Computed values

Ta (elemental tantalum) [P4_2/mnm, no. 136], S at a vacancy trap site, energetically most favorable Ta site / r2SCAN meta-GGA (remark: not checked against measurements; includes the vacancy's move to another kind of site) / common logarithm of the vacancy content per matrix atom that puts half of the S in S–vacancy complexes at 100 °C -43.5 / common logarithm of the vacancy content per matrix atom that puts half of the S in S–vacancy complexes at 400 °C -24.3 / common logarithm of the vacancy content per matrix atom that puts half of the S in S–vacancy complexes at 800 °C -15.5